bixbyite diindium trioxide, platinum at the indium position, S6-symmetric In site, charge +2, 1 unpaired electron / r²SCAN / distance between Pt and its 2 nearest O neighbours 2.00 Å / 3rd to 4th shortest Pt–O interatomic distance 2.02 Å / distance from Pt to each of its 5th through 6th closest O neighbors 2.04 Å